DFT results

According to r²SCAN+SOC, neutral V_Ag in Ag4Au4Sn (I4/mmm) (27-atom host supercell) has an electronic density of states near the Fermi level (within about 0.4 eV) of 0.283 states/eV per atom.
According to SCAN+rVV10, a neutral Ti-on-Zr antisite in Zr2Ti3Al (P-62c) (36-atom cell) has an electronic density of states near the Fermi level (within about 0.4 eV) of 1.143 states/eV per atom.